First-principles data

baddeleyite-type HfO$_2$, In–La defect pair ($\mathrm{In_{Hf}}$–$\mathrm{La_{Hf}}$) by HSE06 (remark: the host may rearrange around In_Hf–La_Hf(+2); shallow levels aren't counted) -> highest stable charge state q$_{max}$ 2 e